Calculated properties

With scalar-relativistic r2SCAN, we obtain for a single gas-phase pair of neutral Ge and Cd atoms (energy: CM frame, scattering: classical, potential: repulsive part, state: lowest found) (remark: not checked against measurements) a diffusion cross section at 100 eV of 4.48 Å², a diffusion cross section at 300 eV of 2.90 Å², a diffusion cross section at 1000 eV of 1.59 Å² and a diffusion cross section at 3000 eV of 0.835 Å².
Calculations on a single gas-phase pair of neutral Nb and Xe atoms (energy: CM frame, scattering: classical, potential: repulsive part, state: lowest found) with scalar-relativistic ωB97M-V (remark: not checked against measurements) yield a diffusion cross section at 100 eV of 5.89 Å², a diffusion cross section at 300 eV of 3.63 Å², a diffusion cross section at 1000 eV of 1.94 Å² and a diffusion cross section at 3000 eV of 1.04 Å².